[derived from harmonic phonons (r2SCAN+U, with PBEsol+U's Born charges)] ZnFe7O8 (#2): r2SCAN+U lattice heat capacity per unit volume at 298 K in the harmonic approximation = 3.41 MJ/(m³·K)
[derived from harmonic phonons (r2SCAN+U, with PBEsol+U's Born charges)] Na2CrH2F8 (C2/m): r2SCAN+U lattice heat capacity per unit volume at 298 K in the harmonic approximation = 2.87 MJ/(m³·K)
[derived from harmonic phonons (r2SCAN+U, with PBE+U's Born charges)] double perovskite Ba2CoWO6: r2SCAN+U lattice heat capacity per unit volume at 298 K in the harmonic approximation = 2.51 MJ/(m³·K)
[derived from harmonic phonons (r2SCAN+U, with PBE+U's Born charges)] LiVO2 (I41/amd): r2SCAN+U lattice heat capacity per unit volume at 298 K in the harmonic approximation = 3.50 MJ/(m³·K)